DFT results

Formula & Case & Functional & Remark & Change in the top electron barrier on going from the stoichiometric to the off-stoichiometric interface [eV] \\
\hline
a shorted capacitor of polar (Pca21) Hf0.5Zr0.5O2 (001) between N-ended TiN(111) electrodes & 8 cation planes thick, ordered alloy, rock-salt TiN strained to fit the film, abrupt single-domain model, polarization counted from cubic fluorite, with 1/2 O removed for each outermost cation at its top interface, polarized toward the top interface & TASK on r2SCAN+rVV10 geometries & not checked against measurements; an electrode reconstructed; an electrode reconstructed in the reference capacitor & -1.69 \\
wurtzite Al0.67Sc0.33N(0001) film sandwiched between Ti-terminated TiN(111) electrodes under short-circuit conditions & 8 cation planes thick, ordered alloy with zigzag chains of the rarer cation, rock-salt TiN strained to fit the film, single domain, with Mg in place of all the outermost cations at its top interface, polarized away from the top interface & LDA on r2SCAN+rVV10 geometries & not checked against measurements; the electrode is strained by up to 5.6% & 0.79 \\